LAK on r2SCAN geometries run on amorphous-phase InGaZnO4, Zn atom (bonded to 5 O at 1.91 to 2.13 Å), pristine structure from quench run 6 (remark: such values missed their lab check; a learned potential made the glass) finished: quadrupole coupling C_Q of ⁶⁷Zn = 19.2 MHz
HSE06 on r2SCAN geometries run on amorphous In-Ga-Zn oxide (In:Ga:Zn = 10:1:1), Zn atom (bonded to 4 O at 1.89 to 2.04 Å), defect-free, quenched sample 4 (remark: such values missed their lab check; a learned potential made the glass) finished: quadrupole coupling C_Q of ⁶⁷Zn = -19.6 MHz
LAK on r2SCAN geometries run on amorphous oxide with a metal composition of In:Ga:Zn = 4:1:1, Zn atom (bonded to 4 O at 1.89 to 2.13 Å), pristine structure from quench run 3 (remark: such values missed their lab check; a learned potential made the glass) finished: quadrupole coupling C_Q of ⁶⁷Zn = 23.3 MHz
HSE06 on r2SCAN geometries run on amorphous In-Zn-O with In:Zn = 1:5, Zn atom (bonded to 4 O at 1.90 to 1.98 Å), pristine structure from quench run 1 (remark: such values missed their lab check; a learned potential made the glass) finished: quadrupole coupling C_Q of ⁶⁷Zn = 17.4 MHz
r2SCAN meta-GGA run on amorphous oxide with a metal composition of In:Ga:Zn = 1:3:2, Zn atom (bonded to 4 O and 1 H; to 4 O without the defect; 1.91 Å from the defect) at interstitial H (charge -1; as H on metal; nearest metals In at 1.7 Å, Zn at 1.9 Å, Ga at 2.3 Å, Ga at 2.9 Å and In at 3.3 Å) (remark: such values missed their lab check; a learned potential made the glass; usually not the lowest form at this charge) finished: quadrupole coupling C_Q of ⁶⁷Zn = -22.3 MHz, field-gradient asymmetry η = 0.78
r2SCAN meta-GGA run on amorphous oxide with a metal composition of In:Ga:Zn = 1:3:6, Zn atom (bonded to 4 O; 1.97 Å from the defect) at an O vacancy (charge +2; the missing O was bonded to 2 Ga and 1 Zn; nearest metals Ga at 1.8 Å, Zn at 2.0 Å, Ga at 2.7 Å, Zn at 3.0 Å and Zn at 3.5 Å) (remark: such values missed their lab check; a learned potential made the glass; includes a lasting rearrangement of the glass) finished: quadrupole coupling C_Q of ⁶⁷Zn = 37.0 MHz, field-gradient asymmetry η = 0.67
LAK on r2SCAN geometries run on amorphous In-Ga-Zn oxide (In:Ga:Zn = 1:2:1), Zn atom (bonded to 4 O; 3.67 Å from the defect) at an O vacancy (charge 0; the missing O was bonded to 2 Ga and 1 Zn; nearest metals Ga at 1.5 Å, Ga at 1.6 Å, Zn at 2.1 Å, Zn at 3.4 Å and Ga at 3.5 Å) (remark: such values missed their lab check; a learned potential made the glass; the sign means little, as η is near 1) finished: quadrupole coupling C_Q of ⁶⁷Zn = -25.1 MHz
LAK on r2SCAN geometries run on amorphous oxide with a metal composition of In:Ga:Zn = 1:1:2, Zn atom (bonded to 4 O; 3.28 Å from the defect) at an O vacancy holding one H (charge -1; as H on metal; the missing O was bonded to 1 In and 2 Zn; nearest metals Zn at 1.9 Å, Zn at 2.3 Å, Zn at 2.9 Å, In at 2.9 Å and Zn at 3.3 Å) (remark: such values missed their lab check; a learned potential made the glass; it may ionize in a larger cell; metals trap two of the electrons, and in HSE06 such forms are almost never as stable as charge +1; includes a lasting rearrangement of the glass) finished: quadrupole coupling C_Q of ⁶⁷Zn = 16.2 MHz
LAK on r2SCAN geometries run on amorphous In-Zn-O with In:Zn = 1:1, Zn atom (bonded to 4 O; 2.74 Å from the defect) at an O vacancy (charge 0; the missing O was bonded to 1 In and 3 Zn; nearest metals Zn at 1.5 Å, Zn at 1.7 Å, Zn at 1.7 Å, Zn at 2.7 Å and In at 3.0 Å) (remark: such values missed their lab check; a learned potential made the glass; it may ionize in a larger cell; includes a lasting rearrangement of the glass; the sign means little, as η is near 1) finished: quadrupole coupling C_Q of ⁶⁷Zn = 18.9 MHz
r2SCAN meta-GGA run on amorphous oxide with a metal composition of In:Ga:Zn = 5:1:3, Zn atom (bonded to 4 O; 3.69 Å from the defect) at interstitial H (charge +1; as a hydroxyl; nearest metals In at 2.5 Å, In at 2.6 Å, In at 2.7 Å, In at 2.7 Å and In at 3.0 Å) (remark: such values missed their lab check; a learned potential made the glass) finished: quadrupole coupling C_Q of ⁶⁷Zn = -15.7 MHz, field-gradient asymmetry η = 0.30
r2SCAN meta-GGA run on amorphous In-Zn oxide (In:Zn = 1:3), Zn atom (bonded to 3 O and 1 H; to 4 O without the defect; 1.80 Å from the defect) at interstitial H (charge -1; as H on metal; nearest metals Zn at 1.6 Å, Zn at 1.8 Å, Zn at 1.8 Å, Zn at 2.5 Å and Zn at 3.3 Å) (remark: such values missed their lab check; a learned potential made the glass; usually not the lowest form at this charge) finished: quadrupole coupling C_Q of ⁶⁷Zn = 31.9 MHz, field-gradient asymmetry η = 0.36
LAK on r2SCAN geometries run on amorphous Ga-Zn oxide (Ga:Zn = 1:1), Zn atom (bonded to 4 O at 1.88 to 2.10 Å), defect-free, quenched sample 1 (remark: such values missed their lab check; a learned potential made the glass) finished: quadrupole coupling C_Q of ⁶⁷Zn = -24.1 MHz
LAK on r2SCAN geometries run on amorphous Ga-Zn-O with Ga:Zn = 1:2, Zn atom (bonded to 3 O and 1 H; to 4 O without the defect; 1.76 Å from the defect) at interstitial H (charge -1; as H on metal; nearest metals Zn at 1.6 Å, Zn at 1.8 Å, Zn at 2.8 Å, Zn at 3.2 Å and Ga at 3.3 Å) (remark: such values missed their lab check; a learned potential made the glass; usually not the lowest form at this charge; includes a lasting rearrangement of the glass; the sign means little, as η is near 1) finished: quadrupole coupling C_Q of ⁶⁷Zn = -15.0 MHz
HSE06 on r2SCAN geometries run on amorphous Ga-Zn-O with Ga:Zn = 1:5, Zn atom (neighbours O at 1.96, 2.03 and 2.03 Å; H at 1.65 Å; nearest metal Zn at 2.77 Å; 1.65 Å from the defect) at interstitial H (charge -1; as H on metal; nearest metals Zn at 1.6 Å, Zn at 1.8 Å, Zn at 2.6 Å, Ga at 2.9 Å and Zn at 3.2 Å) (remark: such values missed their lab check; a learned potential made the glass; usually not the lowest form at this charge) finished: quadrupole coupling C_Q of ⁶⁷Zn = 19.3 MHz, field-gradient asymmetry η = 0.34
LAK on r2SCAN geometries run on amorphous In-Ga-Zn oxide (In:Ga:Zn = 2:2:1), Zn atom (bonded to 4 O; 3.26 Å from the defect) at interstitial H (charge -1; as H on metal; nearest metals Zn at 1.6 Å, In at 1.9 Å, In at 3.0 Å, Zn at 3.3 Å and Zn at 3.3 Å) (remark: such values missed their lab check; a learned potential made the glass; usually not the lowest form at this charge; includes a lasting rearrangement of the glass) finished: quadrupole coupling C_Q of ⁶⁷Zn = -27.1 MHz
r2SCAN meta-GGA run on amorphous oxide with a metal composition of In:Ga:Zn = 5:1:6, Zn atom (bonded to 4 O and 1 H; to 4 O without the defect; 2.21 Å from the defect) at interstitial H (charge -1; as H on metal; nearest metals In at 1.8 Å, Zn at 2.2 Å, Zn at 2.5 Å, Zn at 3.2 Å and In at 3.3 Å) (remark: such values missed their lab check; a learned potential made the glass; usually not the lowest form at this charge; the sign means little, as η is near 1) finished: quadrupole coupling C_Q of ⁶⁷Zn = 23.5 MHz, field-gradient asymmetry η = 0.95
r2SCAN meta-GGA run on amorphous In-Ga-Zn oxide (In:Ga:Zn = 2:1:3), Zn atom (bonded to 5 O; 3.71 Å from the defect) at an O vacancy (charge 0; the missing O was bonded to 2 In and 2 Zn; nearest metals Zn at 1.6 Å, In at 1.7 Å, In at 2.4 Å, Zn at 2.4 Å and Zn at 3.7 Å) (remark: such values missed their lab check; a learned potential made the glass) finished: quadrupole coupling C_Q of ⁶⁷Zn = 16.7 MHz, field-gradient asymmetry η = 0.54
r2SCAN with semicore states run on amorphous oxide with a metal composition of In:Ga:Zn = 2:1:2, Zn atom (bonded to 5 O at 1.94 to 2.24 Å), pristine structure from quench run 3 (remark: such values missed their lab check; a learned potential made the glass) finished: quadrupole coupling C_Q of ⁶⁷Zn = -12.7 MHz
LAK on r2SCAN geometries run on amorphous oxide with a metal composition of In:Ga:Zn = 2:1:1, Zn atom (bonded to 4 O; 3.28 Å from the defect) at an O vacancy holding one H (charge +1; as H on metal; the missing O was bonded to 2 In and 2 Zn; nearest metals Zn at 2.0 Å, In at 2.2 Å, In at 2.2 Å, Zn at 2.5 Å and Zn at 3.5 Å) (remark: such values missed their lab check; a learned potential made the glass) finished: quadrupole coupling C_Q of ⁶⁷Zn = 14.3 MHz
LAK on r2SCAN geometries run on amorphous In-Ga-Zn oxide (In:Ga:Zn = 3:1:2), Zn atom (bonded to 5 O at 1.96 to 2.21 Å), defect-free, quenched sample 6 (remark: such values missed their lab check; a learned potential made the glass) finished: quadrupole coupling C_Q of ⁶⁷Zn = -18.9 MHz
LAK on r2SCAN geometries run on amorphous oxide with a metal composition of In:Ga:Zn = 1:1:4, Zn atom (bonded to 3 O and 1 H; to 4 O without the defect; 1.56 Å from the defect) at an O vacancy holding one H (charge -1; as H on metal; the missing O was bonded to 1 In and 3 Zn; nearest metals Zn at 1.6 Å, Zn at 1.8 Å, In at 2.0 Å, Zn at 2.1 Å and Zn at 3.5 Å) (remark: such values missed their lab check; a learned potential made the glass; it may ionize in a larger cell; metals trap two of the electrons, and in HSE06 such forms are almost never as stable as charge +1) finished: quadrupole coupling C_Q of ⁶⁷Zn = 24.1 MHz
r2SCAN meta-GGA run on amorphous Ga-Zn-O with Ga:Zn = 2:1, Zn atom (neighbours O at 1.91, 1.92, 2.01 and 2.04 Å; nearest metal Zn at 2.73 Å; 3.79 Å from the defect) at interstitial H (charge +1; as a hydroxyl; nearest metals Ga at 2.4 Å, Ga at 2.5 Å, Zn at 2.8 Å, Zn at 2.9 Å and Zn at 3.3 Å) (remark: such values missed their lab check; a learned potential made the glass; includes a lasting rearrangement of the glass) finished: quadrupole coupling C_Q of ⁶⁷Zn = 32.5 MHz, field-gradient asymmetry η = 0.26
r2SCAN meta-GGA run on amorphous In-Zn oxide (In:Zn = 1:2), Zn atom (bonded to 4 O; 3.22 Å from the defect) at an O vacancy holding two H (charge 0; as two H on metals; the missing O was bonded to 4 In; nearest metals In at 2.3 Å, In at 2.6 Å, In at 2.6 Å, In at 2.8 Å and Zn at 3.0 Å) (remark: such values missed their lab check; a learned potential made the glass) finished: quadrupole coupling C_Q of ⁶⁷Zn = 42.4 MHz, field-gradient asymmetry η = 0.77
LAK on r2SCAN geometries run on amorphous oxide with a metal composition of In:Ga:Zn = 4:2:3, Zn atom (neighbours O at 1.98, 2.00 and 2.12 Å; H at 1.62 Å; nearest metal In at 3.02 Å; 1.62 Å from the defect) at an O vacancy holding one H (charge +1; as H on metal; the missing O was bonded to 3 In and 1 Zn; nearest metals In at 1.9 Å, Zn at 2.0 Å, In at 2.5 Å, In at 3.1 Å and Zn at 3.5 Å) (remark: such values missed their lab check; a learned potential made the glass) finished: quadrupole coupling C_Q of ⁶⁷Zn = 27.3 MHz, field-gradient asymmetry η = 0.72